Calculated properties

bilayer of PtSSe (S-Pt-Se from the bottom) on H-MoTe2 in AbA CaB stacking, bottom-up stacking notation, uppercase anions, strained into a commensurate 1×1 cell by DFT-LDA (remark: not checked against measurements) => energy difference ΔE with respect to the AbA BcA stacking order 35.87 meV per unit cell, interlayer distance between facing atomic planes 2.956 Å, out-of-plane potential difference (top minus bottom, in vacuum) 337.3 mV, interlayer shear mode frequency in the rigid-layer approximation 18.2 cm⁻¹, layer-breathing mode (LBM) frequency for rigid layers 28.5 cm⁻¹